- a-In–Ga–Zn–O with cation ratio In:Ga:Zn = 10:1:1, In atom (bonded to 6 O; 2.65 Å from the defect) at interstitial H (charge +1; as a hydroxyl; nearest metals In at 2.5 Å, In at 2.7 Å, Zn at 2.7 Å, In at 2.9 Å and In at 3.1 Å): LAK on r2SCAN geometries (remark: such values missed their lab check, which had only other elements; a learned potential made the glass) quadrupole coupling C_Q of ¹¹⁵In -136 MHz
- InGaZnO4 with an amorphous structure, In atom (bonded to 6 O; 2.80 Å from the defect) at interstitial H (charge -1; as a hydroxyl; nearest metals Ga at 2.7 Å, In at 2.8 Å, In at 2.8 Å, Zn at 2.9 Å and In at 2.9 Å): r²SCAN (remark: such values missed their lab check, which had only other elements; a learned potential made the glass; it may ionize in a larger cell; metals trap two of the electrons, and in HSE06 such forms are almost never as stable as charge +1) quadrupole coupling C_Q of ¹¹⁵In 151 MHz, field-gradient asymmetry η 0.65
- amorphous In-Ga-Zn oxide (In:Ga:Zn = 4:1:1), In atom (bonded to 6 O; 2.90 Å from the defect) at an O vacancy holding one H (charge -1; as H on metal; the missing O was bonded to 2 In and 1 Ga; nearest metals In at 1.7 Å, In at 1.8 Å, In at 2.1 Å, In at 3.0 Å and In at 3.6 Å): r²SCAN (remark: such values missed their lab check, which had only other elements; a learned potential made the glass; it may ionize in a larger cell; metals trap two of the electrons, and in HSE06 such forms are almost never as stable as charge +1; the sign means little, as η is near 1) quadrupole coupling C_Q of ¹¹⁵In 135 MHz, field-gradient asymmetry η 0.92
- a-In–Ga–Zn–O with cation ratio In:Ga:Zn = 4:2:3, In atom (bonded to 6 O; to 5 O without the defect; 3.41 Å from the defect) at an O vacancy (charge 0; the missing O was bonded to 1 In, 1 Ga and 1 Zn; nearest metals Ga at 1.5 Å, Zn at 1.6 Å, In at 2.1 Å, In at 3.2 Å and In at 3.4 Å): HSE06 on r2SCAN geometries (remark: such values missed their lab check, which had only other elements; a learned potential made the glass) quadrupole coupling C_Q of ¹¹⁵In 246 MHz
- a-In-Ga-O (cation ratio In:Ga = 1:2), In atom (bonded to 6 O at 2.11 to 2.38 Å), melt-quench model no. 2, without defects: LAK on r2SCAN geometries (remark: such values missed their lab check, which had only other elements; a learned potential made the glass; the sign means little, as η is near 1) quadrupole coupling C_Q of ¹¹⁵In 163 MHz
- amorphous In-Ga-Zn oxide (In:Ga:Zn = 5:1:3), In atom (neighbours O at 2.04, 2.10, 2.17, 2.29 and 2.34 Å; nearest metal Zn at 3.05 Å; 2.49 Å from the defect) at interstitial H (charge +1; as a hydroxyl; nearest metals In at 2.5 Å, In at 2.6 Å, In at 2.7 Å, In at 2.7 Å and In at 3.0 Å): LAK on r2SCAN geometries (remark: such values missed their lab check, which had only other elements; a learned potential made the glass) quadrupole coupling C_Q of ¹¹⁵In 296 MHz, field-gradient asymmetry η 0.44
- a-In-Ga-O (cation ratio In:Ga = 1:5), In atom (bonded to 6 O; 2.57 Å from the defect) at interstitial H (charge +1; as a hydroxyl; nearest metals In at 2.4 Å, Ga at 2.5 Å, In at 2.6 Å, Ga at 3.0 Å and Ga at 3.4 Å): HSE06 on r2SCAN geometries (remark: such values missed their lab check, which had only other elements; a learned potential made the glass) quadrupole coupling C_Q of ¹¹⁵In 168 MHz
- amorphous In2O3, In atom (bonded to 5 O at 1.99 to 2.34 Å), defect-free, quenched sample 3: LAK on r2SCAN geometries (remark: such values missed their lab check, which had only other elements; a learned potential made the glass) quadrupole coupling C_Q of ¹¹⁵In -326 MHz